SOGGA run on HfN2VZr (space group No. 8), constrained to the HfZrTiN2 lattice finished: near-Fermi-level density of states (DOS, window half-width ≈ 0.2 eV) = 0.415 states/eV per atom
LDA run on AlGa2In3N3Sb3 (space group No. 157) (remark: doubtful: it includes the strain energy of another functional's geometry) finished: enthalpy of formation = -0.1 eV/atom